Computed values

We ran PBE on a (010) slab of silver copper sulfide AgCuS (Cmcm, #63) (13.7 Å film) and found that its surface energy is 0.28 J m⁻². We ran PBE+D3 on a (100) slab of AlNO4 (I-4, #82) (6.9 Å film) and found that its surface energy is -0.45 J m⁻².